Computed values

DFT (r2SCAN) run on AuMnZn6 [P4/mmm, No. 123], Ni_Au defect, on 1 of 4 sublattice sites finished: D(E) averaged from about 0.4 eV below to about 0.4 eV above EF = 0.283 states/eV per atom, spin polarization around the Fermi energy = -23.09 %, net spin magnetic moment per cell = 14.36 μ_B, highest spin moment of any atom = 3.720 μ_B
hybrid DFT (HSE06) run on ScHfZr2 [P4/mmm] finished: D(E) averaged from about 0.4 eV below to about 0.4 eV above EF = 1.068 states/eV per atom
SOGGA11 run on C4NNb5 [R-3m, No. 166] finished: D(E) averaged from about 0.4 eV below to about 0.4 eV above EF = 0.394 states/eV per atom
N12 run on Ag6AlGa [P4/mmm, No. 123], O_i× defect, 32 atoms/cell finished: D(E) averaged from about 0.4 eV below to about 0.4 eV above EF = 0.280 states/eV per atom
rMS-RPBEl run on Au3GaMg4 [P4/mmm, No. 123], Au_Ga× defect, 32 atoms/cell finished: D(E) averaged from about 0.4 eV below to about 0.4 eV above EF = 0.269 states/eV per atom
DFT (r2SCAN) run on BrLa5Sn3 [P63/mcm, No. 193], Sn_Br× defect, 36 atoms/cell finished: D(E) averaged from about 0.4 eV below to about 0.4 eV above EF = 0.775 states/eV per atom
HISS run on Sc4Rh2Ga [R-3m], Zn substituting for Ga, 1 in 4 finished: D(E) averaged from about 0.4 eV below to about 0.4 eV above EF = 0.396 states/eV per atom
DFT-PBEsol run on Co4PdPt3 [P4/mmm, No. 123], Ir_Pt defect (site 1 of 2), 8.33% Ir-doped finished: D(E) averaged from about 0.4 eV below to about 0.4 eV above EF = 1.217 states/eV per atom, spin polarization around the Fermi energy = -52.43 %, net spin magnetic moment per cell = 35.74 μ_B, highest spin moment of any atom = 1.911 μ_B
DFT-PBEsol run on NbTa3W4 [Pmmm, No. 47], Ti_Nb defect, on 1 of 4 sublattice sites finished: D(E) averaged from about 0.4 eV below to about 0.4 eV above EF = 0.782 states/eV per atom
hybrid DFT (HSE06) run on Pt6ZnSb [P4/mmm], Ag substituting for Pt (next to 8 Pt, 2 Sb and 2 Zn), 1 in 24 finished: D(E) averaged from about 0.4 eV below to about 0.4 eV above EF = 0.336 states/eV per atom
hybrid DFT (HSE06) run on C2TeY4 [P21/m, No. 11], P_Te defect, on 1 of 4 sublattice sites finished: D(E) averaged from about 0.4 eV below to about 0.4 eV above EF = 0.394 states/eV per atom
LAK run on Al4C4SiV7 [Aem2, No. 39], dopants on mutually distant sites finished: D(E) averaged from about 0.4 eV below to about 0.4 eV above EF = 0.515 states/eV per atom
optPBE-vdW run on Al3CoNi2 [P4/mmm, No. 123] finished: D(E) averaged from about 0.4 eV below to about 0.4 eV above EF = 0.481 states/eV per atom, spin polarization around the Fermi energy = 6.47 %, highest spin moment of any atom = 0.326 μ_B
DFT (LDA) run on NaTlSbCl6 [P312], neutral O interstitial, 27-atom cell finished: D(E) averaged from about 0.4 eV below to about 0.4 eV above EF = 0.154 states/eV per atom
DFT (LDA) run on L10 AuCu [P4/mmm] finished: D(E) averaged from about 0.4 eV below to about 0.4 eV above EF = 0.286 states/eV per atom
r²SCAN+SOC run on Au3PdZr2 [P4mm, No. 99], Pd_Au× defect (next to 5 Au and 5 Zr), 24 atoms/cell finished: D(E) averaged from about 0.4 eV below to about 0.4 eV above EF = 0.370 states/eV per atom
r²SCAN+D3(BJ) run on NbS3TeW [Pm, No. 6], V_W× defect, 36 atoms/cell finished: D(E) averaged from about 0.4 eV below to about 0.4 eV above EF = 0.444 states/eV per atom
HSE12 run on Au3Ba2Ga4Pd [P-4m2, No. 115] finished: D(E) averaged from about 0.4 eV below to about 0.4 eV above EF = 0.415 states/eV per atom
hybrid DFT (HSE06) run on CFe2Sn2Y2 [C2/m, No. 12] finished: D(E) averaged from about 0.4 eV below to about 0.4 eV above EF = 0.378 states/eV per atom
DFT-PBEsol run on Pd13B2 [P-1], C substituting for B, 1 in 4 finished: D(E) averaged from about 0.4 eV below to about 0.4 eV above EF = 0.980 states/eV per atom
DFT (LDA) run on AlC2V3 [P63/mmc, No. 194], N_C defect, on 1 of 16 sublattice sites finished: D(E) averaged from about 0.4 eV below to about 0.4 eV above EF = 0.532 states/eV per atom
vdW-DF2 run on Ta3AlC2 [P63/mmc], Mg substituting for Al, 12.5% Mg finished: D(E) averaged from about 0.4 eV below to about 0.4 eV above EF = 0.248 states/eV per atom
DFT (LDA) run on Cu2TeY2 [P-6m2, No. 187] finished: D(E) averaged from about 0.4 eV below to about 0.4 eV above EF = 0.641 states/eV per atom
HISS run on Au4Ga3La2Si [C222, No. 21] finished: D(E) averaged from about 0.4 eV below to about 0.4 eV above EF = 0.382 states/eV per atom